Computed values

Q: What does DFT-PBEsol give for interstitial vanadium diffusion in HfO<sub>2</sub> (Pca2<sub>1</sub>) (path: the lowest for long-range travel along one line, charge +2) (remark: depends on the cell's size; the supercell may bias an open shell's anisotropy; not checked against measurements)?
A: The biaxial strain sensitivity of the activation energy for migration, (001) plane, tension positive is 47 meV/% and the strain derivative of the migration barrier for uniaxial stress along [100] (tensile strain positive) is 23 meV/%.